## monoclinic MnSr$_2$O$_3$ (C2/c)
HSEsol results
remark: not the ground state
largest single-site spin moment (m$_{max}$): 4.360 μ_B